r2SCAN gives interstitial Cl in Zr4InN2 in Cmcm a volume that one added Cl atom takes up of 30.0 Å³ and a change of the cell's net moment with one Cl atom added of 0.00 μB.

r2SCAN gives a Cl_i center in YGe64 in P-43m a volume that one added Cl atom takes up of 17.7 Å³ and a change of the cell's net moment with one Cl atom added of 0.00 μB.

r2SCAN gives interstitial Cl in Cu8Si in I4/mmm a volume that one added Cl atom takes up of 28.5 Å³ and a change of the cell's net moment with one Cl atom added of 0.00 μB.

r2SCAN gives interstitial Cl in BaCu8P4 in I4/m a volume that one added Cl atom takes up of 28.8 Å³ and a change of the cell's net moment with one Cl atom added of 0.00 μB.

r2SCAN predicts that interstitial Cl in V3Ga2C in P4132 (remark: with one C atom pushed out of its site) has a volume that one added Cl atom takes up of 23.0 Å³.

r2SCAN+rVV10 predicts that a Cl_i center in HgCd3Te4 in I-42m has a volume that one added Cl atom takes up of 18.1 Å³ and a change of the cell's net moment with one Cl atom added of 0.00 μB.

r2SCAN predicts that a Cl_i center in PdGe64 in R-3m has a volume that one added Cl atom takes up of 28.2 Å³ and a change of the cell's net moment with one Cl atom added of 0.00 μB.

r2SCAN gives a Cl_i center in Zr2TiC2 in C2/m (remark: with one C atom pushed out of its site) a volume that one added Cl atom takes up of 10.8 Å³.

r2SCAN gives a Cl_i center in Ti2Ge3Si in C2221 a volume that one added Cl atom takes up of 28.6 Å³ and a change of the cell's net moment with one Cl atom added of 0.00 μB.

r2SCAN predicts that a Cl_i center in HfTi2C3 in Immm (remark: with one C atom pushed out of its site) has a volume that one added Cl atom takes up of 21.1 Å³.

r2SCAN gives interstitial Cl in ZrNi2Si2 in I4/mmm a volume that one added Cl atom takes up of 22.5 Å³ and a change of the cell's net moment with one Cl atom added of 0.00 μB.

r2SCAN+rVV10 gives a Cl_i center in Sc4Bi3Te in Cmmm a volume that one added Cl atom takes up of 30.3 Å³ and a change of the cell's net moment with one Cl atom added of 0.00 μB.